First-principles data

## CsLiZrS3 (space group No. 63)
r²SCAN results
mean Bader basin volume (Cs): 35.9 Å³
mean Bader basin volume (Li): 3.2 Å³
mean Bader basin volume (Zr): 12.8 Å³
mean Bader basin volume (S): 32.0 Å³

## YAuSe2 (space group No. 113)
r²SCAN results
mean Bader basin volume (Y): 14.9 Å³
mean Bader basin volume (Au): 25.0 Å³
mean Bader basin volume (Se): 28.3 Å³

## Cs2KSnF8 (space group No. 10)
r²SCAN results
mean Bader basin volume (Cs): 35.3 Å³
mean Bader basin volume (K): 21.0 Å³
mean Bader basin volume (Sn): 9.4 Å³
mean Bader basin volume (F): 17.1 Å³

## ordered Cd0.5Zn0.5Te (space group No. 8)
r2SCAN+rVV10 results
mean Bader basin volume (Cd): 23.9 Å³
mean Bader basin volume (Zn): 17.3 Å³
mean Bader basin volume (Te): 41.9 Å³